Calculated properties

monoclinic Ca2 Rh3 Si5 in #15 | r2SCAN meta-GGA | average interband dielectric loss factor ε″ over the 800–2500 nm band 37
monoclinic Ba6 P1 Pt2 in #12 | r2SCAN+rVV10 | average interband dielectric loss factor ε″ over the 800–2500 nm band 17
tetragonal Se1 Zr2 in #129 | r2SCAN meta-GGA | average interband dielectric loss factor ε″ over the 800–2500 nm band 21
trigonal Ir1 Pd1 Rh1 in #164 | r2SCAN meta-GGA | average interband dielectric loss factor ε″ over the 800–2500 nm band 96
SrRh2Ge2 in I4/mmm | r2SCAN meta-GGA | average interband dielectric loss factor ε″ over the 800–2500 nm band 19
tetragonal Ta8 Tc1 in #139 | r2SCAN meta-GGA | average interband dielectric loss factor ε″ over the 800–2500 nm band 34
CaLaSn in P4/nmm | r2SCAN meta-GGA | average interband dielectric loss factor ε″ over the 800–2500 nm band 12
monoclinic Au4 Cu3 Mg2 in #12 | r2SCAN meta-GGA | average interband dielectric loss factor ε″ over the 800–2500 nm band 43
tetragonal Ag1 Cu1 N1 Sr2 in #123 | r2SCAN meta-GGA | average interband dielectric loss factor ε″ over the 800–2500 nm band 6.4
rhombohedral Cu2 Zn15 Zr2 in #166 | r2SCAN meta-GGA | average interband dielectric loss factor ε″ over the 800–2500 nm band 42
orthorhombic Ga5 Mo1 Ru6 in #71 | r2SCAN meta-GGA | average interband dielectric loss factor ε″ over the 800–2500 nm band 32
Sc4RuIr2 in R-3m | r2SCAN meta-GGA | average interband dielectric loss factor ε″ over the 800–2500 nm band 44
SrCa2YRh in P4/mmm | r2SCAN meta-GGA | average interband dielectric loss factor ε″ over the 800–2500 nm band 28
tetragonal Mg1 Ni2 V1 in #123 | r2SCAN meta-GGA | average interband dielectric loss factor ε″ over the 800–2500 nm band 35
monoclinic Au1 Ca2 Pt2 in #15 | r2SCAN meta-GGA | average interband dielectric loss factor ε″ over the 800–2500 nm band 27
tetragonal C1 Ni1 Ru2 Y1 in #123 | r2SCAN meta-GGA | average interband dielectric loss factor ε″ over the 800–2500 nm band 23
monoclinic In1 Nb2 Ti2 in #12 | r2SCAN meta-GGA | average interband dielectric loss factor ε″ over the 800–2500 nm band 45
YSc4Zn5 in P4/mmm | r2SCAN meta-GGA | average interband dielectric loss factor ε″ over the 800–2500 nm band 12
monoclinic Cu4 Pt2 Sr3 in #12 | r2SCAN meta-GGA | average interband dielectric loss factor ε″ over the 800–2500 nm band 16
orthorhombic Gd1 Pt1 in #62 | r2SCAN meta-GGA | average interband dielectric loss factor ε″ over the 800–2500 nm band 30
tetragonal Au1 Si3 Sr1 in #107 | r2SCAN meta-GGA | average interband dielectric loss factor ε″ over the 800–2500 nm band 17
cubic Ag1 La1 Sr1 Zn1 in #216 | r2SCAN meta-GGA | average interband dielectric loss factor ε″ over the 800–2500 nm band 25
Hf2TaAlB8 in P6/mmm | r2SCAN meta-GGA | average interband dielectric loss factor ε″ over the 800–2500 nm band 29
BaSrGe4 in Immm | r2SCAN meta-GGA | average interband dielectric loss factor ε″ over the 800–2500 nm band 24
orthorhombic Hf1 Rh2 Ti1 in #63 | r2SCAN meta-GGA | average interband dielectric loss factor ε″ over the 800–2500 nm band 38
tetragonal Bi2 K2 Sc2 Se1 in #139 | r2SCAN+rVV10 | average interband dielectric loss factor ε″ over the 800–2500 nm band 6.0
rhombohedral Pt8 Sn1 Sr3 in #160 | r2SCAN meta-GGA | average interband dielectric loss factor ε″ over the 800–2500 nm band 34
tetragonal Al1 Mn2 Ta1 in #123 | r2SCAN meta-GGA | average interband dielectric loss factor ε″ over the 800–2500 nm band 31
hexagonal C1 Ge3 Tb5 in #193 | r2SCAN meta-GGA | average interband dielectric loss factor ε″ over the 800–2500 nm band 22
TiAs2-type HfSb2 | r2SCAN meta-GGA | average interband dielectric loss factor ε″ over the 800–2500 nm band 36
NbRuRhGe in I-4m2 | r2SCAN meta-GGA | average interband dielectric loss factor ε″ over the 800–2500 nm band 33
monoclinic Cu1 Ge1 Se3 in #12 | r2SCAN+rVV10 | average interband dielectric loss factor ε″ over the 800–2500 nm band 7.0